Simulation summary

r2SCAN run on CuCoTi2 in P4/mmm, No. 123 finished: unscreened plasma energy of free electrons = 4.10 eV, least unscreened plasma energy over polarisations = 4.02 eV, lowest plasmon = 15.23 eV, sunlight absorbed by an opaque piece = 47 %, daylight through a 10 nm film = 31 %, width of hyperbolic range = 0.00 eV
r2SCAN run on Ga2Au2Mg in P6_3/mmc, No. 194 finished: resistivity times mean free path along worst axis = 10.7 ×10⁻¹⁶ Ω m²
r2SCAN run on CuRh4Hf5 in P4/mmm, No. 123 finished: wavelength (dip in reflectance) = 440 nm, reflectance (dip in reflectance) = 29 %
r2SCAN run on FeMn3As2 in Ibam, No. 72 finished: resistivity times mean free path along worst axis = 86.4 ×10⁻¹⁶ Ω m²
r2SCAN run on YP7 in P2_1/c, No. 14 finished: mean Bader basin volume (Y) = 15.9 Å³, mean Bader basin volume (P) = 19.7 Å³
r2SCAN run on NbTiZr in Pm, No. 6 finished: states at the Fermi level = 1.15 per eV per atom
HSE06 run on WBaTl2F8 in P-1, No. 2 finished: calculated least direct gap = 2.23 eV
r2SCAN run on Ba2YbAg5S6 in C2/m finished: states at Fermi level with spin-orbit coupling = 0.46 per eV per atom
r²SCAN+U run on Mg3NiO4 in Pm-3m finished: mean Bader basin volume (Mg) = 4.4 Å³, mean Bader basin volume (Ni) = 8.7 Å³, mean Bader basin volume (O) = 13.0 Å³
GW (G0W0 from r²SCAN) run on NaSbF6 in Fm-3m finished: calculated band gap = 11.1 eV
r²SCAN+rVV10 run on BaGeSiS4 in P21/m finished: bulk over shear modulus = 2.10, longitudinal sound speed = 3.80 km/s, transverse sound speed = 2.05 km/s, mean sound speed = 2.29 km/s, Debye temperature = 232 K, minimum lattice thermal conductivity = 0.51 W/(m K)
r2SCAN run on Au2Ag3Mg2 in C2/m, No. 12 finished: plasma frequency = 7.06 eV, rms Fermi velocity = 11.7 ×10⁵ m/s, resistivity times mean free path = 11.9 ×10⁻¹⁶ Ω m², lowest plasma frequency = 6.69 eV, highest plasma frequency = 7.47 eV, resistivity times mean free path along best axis = 10.9 ×10⁻¹⁶ Ω m²
r²SCAN+rVV10 run on C15H14F2O3S in P-1, No. 2 finished: calculated band gap = 4.1 eV
r2SCAN run on V2TlO6 in C2/m, No. 12 finished: nearest neighbours (V–O) = 1.62 Å, nearest neighbours (Tl–O) = 2.40 Å
r2SCAN run on InMgLaGe2 in P3m1, No. 156 finished: volume = 25 Å³/atom
r2SCAN run on chalcopyrite CdGeP2 in I-42d finished: band centre from the valence band top (filled shells, P 3p) = -2.85 eV
r2SCAN run on AuNi2Mo in P4/mmm, No. 123 finished: reflectance (450 nm) = 61 %, reflectance (550 nm) = 63 %, reflectance (633 nm) = 61 %, reflectance (650 nm) = 61 %
r2SCAN run on Sc6TeSe3S2 in C2/m, No. 12 finished: formation energy = -1.8 eV/atom
r2SCAN run on SiO2 (silica) in Ima2, No. 46 finished: hole mass (along a) = 2.4 m_e, hole mass (along b) = 13 m_e, hole mass (along c) = 16 m_e
r2SCAN run on SnZn4Ba2Ge3 in P-4m2, No. 115 finished: formation energy = -0.4 eV/atom
r²SCAN+U run on PuKF6 in P-31c, No. 163 finished: volume = 20 Å³/atom
r²SCAN+rVV10 run on C12H24Br8Fe3N24 in P-3 finished: energy above hull = 274 meV/atom, cohesive energy = 4.17 eV/atom, density = 2.40 g/cm³
r2SCAN run on AuPt2Ba2 in Immm, No. 71 finished: interband ε2 (0.5 eV) = 15, interband ε2 (0.75 eV) = 18, interband ε2 (1 eV) = 23, interband ε2 (1.25 eV) = 19, interband ε2 (1.5 eV) = 14, interband ε2 (2 eV) = 11
r2SCAN run on Y4C2As in Cmcm, No. 63 finished: band centre from the Fermi level (filled shells, As 4p) = -2.94 eV
r²SCAN+rVV10 run on C46H26Cl6 in P-1 finished: electron mass (along b) = 0.082 m_e
r²SCAN+rVV10 run on SnCa5Se6 in C2/m, No. 12 finished: bulk over shear modulus = 1.57, longitudinal sound speed = 4.87 km/s, transverse sound speed = 2.86 km/s, mean sound speed = 3.17 km/s, Debye temperature = 318 K, minimum lattice thermal conductivity = 0.67 W/(m K)
r2SCAN run on CuNiHf4 in P4/mmm, No. 123 finished: plasma frequency = 3.43 eV, rms Fermi velocity = 3.63 ×10⁵ m/s, resistivity times mean free path = 18.2 ×10⁻¹⁶ Ω m², lowest plasma frequency = 2.85 eV, highest plasma frequency = 3.69 eV, resistivity times mean free path along best axis = 15.1 ×10⁻¹⁶ Ω m²
r2SCAN run on AlCoNi2 in I4/mmm, No. 139 finished: quadrupole coupling size (Co) = 31.5 MHz, highest NQR line (Co) = 6.75 MHz, field gradient Vzz (Al) = -0.06 ×10²¹ V/m², field gradient's asymmetry (Al) = 0.00, quadrupole coupling size (Al) = 0.220 MHz, highest NQR line (Al) = 0.066 MHz
HSE06 run on SnHfMn2O6 in R3, No. 146 finished: calculated least direct gap = 3.71 eV, calculated band gap with spin-orbit coupling = 3.61 eV
r2SCAN run on Ga4Sc4La3 in Immm, No. 71 finished: formation energy = -0.5 eV/atom
r2SCAN run on YCrAl5 in P4/mmm finished: absorption of a small sphere in water (400 to 700 nm) = 13 μm²/μm³, absorption of a small sphere in water (700 to 1350 nm) = 6.3 μm²/μm³
r²SCAN+rVV10 run on TlYbSe2 in R-3m finished: states at Fermi level with spin-orbit coupling = 0.83 per eV per atom